According to PBE, a neutral Sc vacancy (site 2 of 2) in InGaSc2N4 (P3m1) (32-atom cell) has a total spin moment per cell of 3 μB and a largest atomic spin magnetic moment of 0.570 μB.